Calculated properties

* wurtzite GaN with 12.5% Zn and 12.5% Sn on the cation sublattice, stress-free, one quasi-random Ga36Zn6Sn6N48 cell: hybrid DFT (HSE06) (remark: not checked against measurements) static dielectric constant perpendicular to c at fixed strain 10.08, c-axis static dielectric constant, strain-clamped 11.40